Computed values

With rev-vdW-DF2, we obtain for the decomposition of surface-bound CH₃CH₂C to surface-bound CH₃CHC and hydrogen adatom on Ru(0001) (remark: not checked against measurements) a ΔE_rxn (species adsorbed separately) of -0.20 eV. With optB88-vdW//r2SCAN+rVV10, we obtain for the reaction O-H* + Hf(NMe2)4 → O-Hf(NMe2)3* + HNMe2 (Hf(NMe2)4 = tetrakis(dimethylamido)hafnium) at a full inhibitor layer of trimethoxy(propyl)silane (bound by Si(nPr)(OMe)3 + H* → SiC5H13O2* + CH4O; 2.0 per nm²), less one molecule per cell, on amorphous TiO₂ with 4.1 OH/nm² (slab cell with a surface area of 1.46 nm²) (remark: not checked against measurements; one patch of a glass that a learned potential made) an energy change of reaction from isolated reactants to adsorbed products of -2.46 eV and a ΔE, separated reactants → separated products of -1.89 eV. Calculations on the loss of one H atom from adsorbed CH₄ to the Ir(111) surface, leaving CH₃* and H*, at a CH₃C precoverage of 5.8 per nm² (lateral cell area: 1.03 nm²) with r2SCAN+rVV10//rev-vdW-DF2 (remark: not checked against measurements) yield a ΔE_rxn (species adsorbed separately) of 0.00 eV. Calculations on the reaction O-H* + HfCpCl3 → O-Hf(C5H5)Cl2* + HCl (HfCpCl3 = trichloro(cyclopentadienyl)hafnium) at a full inhibitor layer of bis(dimethylamino)dimethylsilane (bound by SiMe2(NMe2)2 + H* → SiC4H12N* + C2H7N; 1.7 per nm²), less one molecule per cell, on amorphous HfO₂ with 6.7 OH/nm² (slab cell with a surface area of 1.19 nm²) with rev-vdW-DF2//r2SCAN+rVV10 (remark: not checked against measurements; one patch of a glass that a learned potential made) yield an energy change of reaction from isolated reactants to adsorbed products of -0.63 eV. Calculations on the reaction GaMe3 → GaMe2* + Me* (GaMe3 = trimethylgallium) at a full inhibitor layer of aniline (bound by aniline → C6H6N* + ½ H2; 2.6 per nm²), less one molecule per cell, on bare Mo(110) surface (slab cell with a surface area of 1.54 nm²) with rev-vdW-DF2//r2SCAN+rVV10 (remark: not checked against measurements) yield an energy change of reaction from isolated reactants to adsorbed products of -2.11 eV. Calculations on CCHCHC(C)CHC* → CCHCHCC* + CHC* on Rh(211) with r2SCAN+rVV10//rev-vdW-DF2 (remark: not checked against measurements; the slab's lower magnetic state isn't used) yield a ΔE_rxn (species adsorbed separately) of -0.55 eV. Calculations on the formation of dmap* and SiH₃* from SiH₃OCH(CH₂N(CH₃)₂)(CH₃)* on the NiSi(111) surface terminated by Ni and Si (dmap: 1-dimethylamino-2-propoxide) with r2SCAN+rVV10//rev-vdW-DF2 (remark: not checked against measurements) yield a ΔE_rxn (species adsorbed separately) of -1.34 eV. Calculations on the reaction Mo(C6H6)2 → Mo(C6H6)* + C6H6 at a full inhibitor layer of acetic acid (bound by AcOH + NH2* → C2H3O2* + NH3; 4.3 per nm²) on amorphous Si₃N₄ film surface with NH₂ and NH site densities of 4.3 and 4.3 nm⁻², respectively (slab cell with a surface area of 1.16 nm²) with optB88-vdW//r2SCAN+rVV10 (remark: not checked against measurements; a structure isn't fully relaxed; its edge-sharing tetrahedra may be unusually reactive; one patch of a glass that a learned potential made; the slab has a lower form) yield a ΔE, separated reactants → separated products of 1.07 eV. With rev-vdW-DF2, we obtain for the reaction SiI3* → SiI2* + I* on Si-terminated NbSi2(10-12) (remark: not checked against measurements; the surface itself rearranges) a ΔE_rxn (species adsorbed separately) of -0.62 eV. With rev-vdW-DF2//r2SCAN+rVV10, we obtain for the reaction N (adatom) + Si (top layer) → N (top layer) + Si (adatom) (an adatom's exchange into the top layer) on clean Si(001)-2x1 with its in-plane lattice constant changed by +3.0% (lateral cell area of 2.51 nm²) (remark: not checked against measurements; a bare dimer is flat rather than buckled in some state; on this stretched face a flat dimer may be lower) a reaction energy ΔE of 0.64 eV. Calculations on the reaction MoOCl4 → MoCl4* + O* on bare Ta(110) surface (slab cell with a surface area of 1.23 nm²) with RPBE//r2SCAN+rVV10 (remark: not checked against measurements) yield an energy change of reaction from isolated reactants to adsorbed products of -5.92 eV. Calculations on the reaction Si-H + NH3 → Si-NH2 + H2 of one molecule with one Si-H bond in Si₄₀C₄₄H₆₀ model of a-SiC:H at 42 at% H (local environment of one 1.49 Å bond selected for an energetically low transition state: target Si linked to 1 H and 3 C, outgoing H to 1 Si) with PBE0-D3(BJ) on r2SCAN+rVV10 geometries (remark: the same calculation in r2SCAN+rVV10 missed its lab check on reaction energies; the glass is a bond-switching model) yield a reaction energy (relative to the gas-phase molecule and pristine glass, by-product in the gas phase, negative if exothermic) of -0.39 eV.